Relaxed structures from a DFT study of adsorbed atomic H on the (110) surface of RuAl (Pm-3m); unreconstructed, with the step along [1-11], on the vicinal (5 4 -1) surface with terraces 10.9 Å wide, one H per 10.3 Å of step

They can include metastable forms, forms that only their symmetry keeps from distorting, and reference structures, such as a clean host or a free molecule. Many lattices were held, and may come from another functional.

A slab (46 Al, 1 H and 46 Ru atoms), relaxed in PBEsol with the first 44 atoms held:
93
Lattice="10.3147 0 0 0 11.1412 0 0 0 24.1" pbc="T T F"
Al 0.86 7.162 5.496
Ru 3.438 7.162 5.496
Al 6.017 7.162 5.496
Ru 8.596 7.162 5.496
Ru 1.719 9.55 5.955
Al 4.298 9.55 5.955
Ru 6.876 9.55 5.955
Al 9.455 9.55 5.955
Ru 0 0.796 6.415
Al 2.579 0.796 6.415
Ru 5.157 0.796 6.415
Al 7.736 0.796 6.415
Al 0.86 3.183 6.874
Ru 3.438 3.183 6.874
Al 6.017 3.183 6.874
Ru 8.596 3.183 6.874
Ru 1.719 5.571 7.334
Al 4.298 5.571 7.334
Ru 6.876 5.571 7.334
Al 9.455 5.571 7.334
Ru 0 7.958 7.793
Al 2.579 7.958 7.793
Ru 5.157 7.958 7.793
Al 7.736 7.958 7.793
Al 0.86 10.345 8.253
Ru 3.438 10.345 8.253
Al 6.017 10.345 8.253
Ru 8.596 10.345 8.253
Ru 1.719 1.592 8.712
Al 4.298 1.592 8.712
Ru 6.876 1.592 8.712
Al 9.455 1.592 8.712
Ru 0 3.979 9.172
Al 2.579 3.979 9.172
Ru 5.157 3.979 9.172
Al 7.736 3.979 9.172
Al 0.86 6.366 9.631
Ru 3.438 6.366 9.631
Al 6.017 6.366 9.631
Ru 8.596 6.366 9.631
Ru 1.719 8.754 10.091
Al 4.298 8.754 10.091
Ru 6.876 8.754 10.091
Al 9.455 8.754 10.091
Al 2.575 11.137 10.527
Ru 5.151 11.135 10.537
Al 7.731 11.136 10.531
Ru 10.308 11.136 10.539
Al 0.855 2.379 10.975
Ru 3.431 2.382 10.985
Al 6.012 2.375 10.977
Ru 8.589 2.381 10.984
Ru 1.68 4.781 11.464
Al 4.256 4.786 11.489
Ru 6.84 4.776 11.462
Al 9.413 4.782 11.495
Al 7.718 7.142 11.927
Ru 5.128 7.154 11.922
Ru 10.285 7.153 11.923
Al 2.558 7.15 11.951
Al 0.829 9.532 12.365
Al 5.985 9.534 12.371
Ru 8.56 9.541 12.367
Ru 3.406 9.551 12.363
Ru 1.698 0.778 12.799
Al 4.278 0.781 12.823
Ru 6.852 0.773 12.804
Al 9.432 0.773 12.828
Al 7.739 3.149 13.207
Ru 0.006 3.158 13.243
Al 2.581 3.163 13.211
Ru 5.159 3.173 13.239
Al 0.766 5.574 13.76
Al 5.938 5.589 13.779
Ru 3.347 5.563 13.926
Ru 8.484 5.554 13.888
Al 9.444 7.926 14.218
Ru 1.713 7.983 14.239
Al 4.299 7.963 14.202
Ru 6.879 7.972 14.185
Ru 5.146 10.329 14.645
Ru 10.309 10.305 14.632
Al 7.733 10.35 14.676
Al 2.575 10.362 14.667
Al 0.774 1.524 15.083
Al 5.94 1.547 15.083
Ru 3.375 1.619 15.074
Ru 8.527 1.616 15.082
H 2.309 6.449 15.056
Ru 7.012 3.873 15.441
Ru 1.841 3.831 15.461
Al 4.449 3.905 15.52
Al 9.601 3.905 15.516

A slab (46 Al, 1 H and 46 Ru atoms), relaxed in PBEsol with the first 44 atoms held:
93
Lattice="10.3147 0 0 0 11.1412 0 0 0 24.1" pbc="T T F"
Al 0.86 7.162 5.496
Ru 3.438 7.162 5.496
Al 6.017 7.162 5.496
Ru 8.596 7.162 5.496
Ru 1.719 9.55 5.955
Al 4.298 9.55 5.955
Ru 6.876 9.55 5.955
Al 9.455 9.55 5.955
Ru 0 0.796 6.415
Al 2.579 0.796 6.415
Ru 5.157 0.796 6.415
Al 7.736 0.796 6.415
Al 0.86 3.183 6.874
Ru 3.438 3.183 6.874
Al 6.017 3.183 6.874
Ru 8.596 3.183 6.874
Ru 1.719 5.571 7.334
Al 4.298 5.571 7.334
Ru 6.876 5.571 7.334
Al 9.455 5.571 7.334
Ru 0 7.958 7.793
Al 2.579 7.958 7.793
Ru 5.157 7.958 7.793
Al 7.736 7.958 7.793
Al 0.86 10.345 8.253
Ru 3.438 10.345 8.253
Al 6.017 10.345 8.253
Ru 8.596 10.345 8.253
Ru 1.719 1.592 8.712
Al 4.298 1.592 8.712
Ru 6.876 1.592 8.712
Al 9.455 1.592 8.712
Ru 0 3.979 9.172
Al 2.579 3.979 9.172
Ru 5.157 3.979 9.172
Al 7.736 3.979 9.172
Al 0.86 6.366 9.631
Ru 3.438 6.366 9.631
Al 6.017 6.366 9.631
Ru 8.596 6.366 9.631
Ru 1.719 8.754 10.091
Al 4.298 8.754 10.091
Ru 6.876 8.754 10.091
Al 9.455 8.754 10.091
Al 2.574 11.133 10.532
Ru 5.15 11.137 10.539
Al 7.733 11.131 10.532
Ru 10.307 11.133 10.54
Al 0.853 2.377 10.979
Ru 3.437 2.374 10.971
Al 6.01 2.38 10.982
Ru 8.59 2.376 10.976
Ru 1.672 4.78 11.46
Al 4.25 4.782 11.496
Ru 6.832 4.785 11.457
Al 9.407 4.783 11.497
Al 2.561 7.138 11.938
Al 7.719 7.141 11.931
Ru 5.126 7.156 11.926
Ru 10.285 7.157 11.919
Al 0.828 9.531 12.376
Ru 3.403 9.543 12.37
Al 5.98 9.536 12.372
Ru 8.56 9.537 12.376
Ru 1.688 0.77 12.802
Al 4.269 0.779 12.833
Ru 6.85 0.772 12.796
Al 9.428 0.776 12.829
Al 2.573 3.132 13.156
Al 7.729 3.148 13.173
Ru 5.157 3.17 13.249
Ru 0 3.168 13.254
Al 0.758 5.601 13.77
Al 5.922 5.594 13.781
Ru 3.306 5.523 13.926
Ru 8.477 5.546 13.904
Al 4.288 7.93 14.226
Al 9.448 7.924 14.229
Ru 1.72 7.975 14.189
Ru 6.875 7.979 14.183
Ru 5.133 10.319 14.647
Ru 10.295 10.315 14.646
Al 2.569 10.375 14.68
Al 7.723 10.373 14.676
Al 0.778 1.536 15.086
Al 5.929 1.536 15.074
Ru 3.363 1.678 15.089
Ru 8.529 1.66 15.073
Ru 1.92 3.914 15.445
Ru 7.075 3.869 15.416
Al 4.521 3.929 15.557
Al 9.678 3.941 15.557
H 0.82 4.274 16.693
